Simulation summary

PBEsol run on ScTiSnN (P63mc), neutral antisite Ti on the Sn sublattice (Ti_Sn), 32-atom supercell finished: N(E) within ~0.4 eV of EF = 0.575 states/eV per atom
r2SCAN run on SbSe2, neutral antisite Sb on the Se sublattice (Sb_Se) in a sheet, 48-atom cell, Se-rich growth conditions (remark: doubtful) finished: defect formation enthalpy ΔHf = -0.05 eV
BEEF-vdW run on YPdZnGe2 (I-4m2), substitutional Sb impurity at the Ge site (Sb_Ge), 1 out of 10 (remark: doubtful) finished: substitutional energy = 0.63 eV
HSE06 run on HfZr4Ag (P4/mmm), (110)-oriented surface, t_film = 6.6 Å (remark: doubtful: it includes the strain energy of another functional's geometry) finished: surface energy = 1.63 J m⁻²
PBEsol run on Co2Ni2InSb (P-6m2) (remark: not the ground state) finished: softest optical mode frequency at q = 0 (negative if unstable) = 56.89 cm-1
r2SCAN run on RuCoNi2 (R-3m), (11-20) surface, 5.1 Å film (remark: doubtful: it includes the strain energy of another functional's geometry) finished: surface energy = 2.46 J m⁻²
r2SCAN run on Cs2AsBr5 (I4mm), Ba substituting for Cs, 1 in 8 finished: substitutional energy = -0.61 eV
LDA run on ZrCuGa (Pnma), (100)-oriented surface, t_film = 9.7 Å finished: N(E) within ~0.2 eV of EF = 0.958 states/eV per atom
LDA run on Ta2W2Mo (R-3m), (11-20)-oriented surface, t_film = 9.0 Å (remark: doubtful: it includes the strain energy of another functional's geometry) finished: surface energy = 3.43 J m⁻²
rVV10 run on TaWS4 (Pmmn) finished: V/N = 19.3 Å³ per atom
HSE06 run on ordered Ge0.375Si0.625 (I-42m), substitutional As impurity at the Ge site (As_Ge) (site 1 of 2), 1 out of 24 (remark: doubtful: it includes the strain energy of another functional's geometry) finished: substitutional energy = 0.55 eV
PBEsol+SOC run on CuC4N2H4Cl2, nanosheet finished: highest spin moment of any atom = 0.512 μB, largest magnitude of the atomic orbital moment μL = 0.020 μB
r2SCAN run on ZrAuGe2 (P4/nmm), (100)-oriented surface, t_film = 13.6 Å finished: E_vac − EF = 4.55 eV
PBEsol run on Fe2Co (Fmmm), (001)-oriented surface, t_film = 17.8 Å finished: computed energy band gap = 0.00 eV
TPSS run on HfTiN2 (P-3m1), Ta substituting for Hf (site 2 of 2), 16.7% Ta finished: N(E) within ~0.4 eV of EF = 0.371 states/eV per atom
r2SCAN run on h-BaTiO3, substitutional Ag impurity at the Ti site (Ag_Ti) (site 1 of 2), 1 out of 6 (remark: doubtful: the cell's symmetry or starting geometry may have kept it from a lower structure) finished: substitutional energy = 11.55 eV
PBEsol run on Na2ThAs2 (P-3m1), (10-11)-oriented surface, t_film = 13.7 Å finished: IP = 4.36 eV
Buckingham (force field) run on brookite TiO2, (010)-oriented surface, t_film = 4.6 Å finished: surface energy = 2.11 J m⁻² [measured: TiO2 (brookite, Pbca): mean surface energy = 1 J/m² (calorimetry)]
DD-r²SCANH+SOC run on MgCd6Te7 (Imm2) finished: computed largest eigenvalue gap in the neighborhood of the Fermi level = 1.678 eV, computed energy gap between occupied and unoccupied states = 1.678 eV
PBEsol run on ordered Hg0.2Zn0.8Te (I-4m2) finished: computed lowest direct band-gap energy E_dir = 0.679 eV
r2SCAN run on Ni4CuIn (F-43m), neutral In vacancy, 24-atom cell (remark: not the ground state; doubtful) finished: average outward relaxation of the first-neighbor shell around the defect = -0.064 Å, greatest distance moved by any host atom = 0.242 Å
N12 run on ordered Cd0.25Hg0.75S0.5Te0.25Se0.25 (Imm2) finished: V/N = 28.8 Å³ per atom
PET-OMat-S (machine-learned potential) run on Mn3FeNi2 (P4/mmm) finished: V/N = 12.1 Å³ per atom
SCAN0 run on Zr6CI12 (R-3), neutral H interstitial, 38-atom cell finished: net spin magnetic moment per cell = 1 μB, highest spin moment of any atom = 0.155 μB